Q: What does TASK give for an O vacancy near the interface of SiO2 on 4H-SiC(1-100) (0.4 Å into the amorphous SiO2 from interface 1, at a site bonded to 2 Si) (remark: one site in one model; a metastable level in HSE06; the same calculation in HSE06 missed its lab check)?
A: The (+2/+1) charge transition level above the VBM of 4H-SiC is 0.09 eV.